DFT results

HSE gives O-site N near the a-HfO₂/a-InGaZn₄O₇ interface (interface 2, depth 0.8 Å into a-InGaZn₄O₇, CN(Hf) = 1, CN(In) = 1, CN(Zn) = 2) (remark: one site in one model; the glass itself may hold the carrier; includes a wider rearrangement of the stack; not converged with the cell's size; this method missed its lab check) a +4/-1 trap level above the valence band edge of amorphous InGaZn₄O₇ of 2.16 eV, a trap level (+4/-1) below EC of a-InGaZn₄O₇ of 0.31 eV, a +4/-1 trap level above the valence band edge of amorphous HfO₂ of 2.18 eV and a trap level (+4/-1) below EC of a-HfO₂ of 3.37 eV. r²SCAN predicts that O_i near the a-Al₂O₃/a-InGaZn₄O₇ interface (0.7 Å into the amorphous Al2O3 from interface 1, bonded to 1 Al + 3 Zn at charge +1, bonded to 1 Al + 1 Ga + 1 Zn at charge -2) (remark: one site in one model; the glass itself may hold the carrier; the defect moves or rebonds away from this site; not converged with the cell's size; its depth differs with its charge; the same calculation in HSE06 missed its lab check) has a +1/0 trap level above the valence band edge of amorphous InGaZn₄O₇ of 0.14 eV.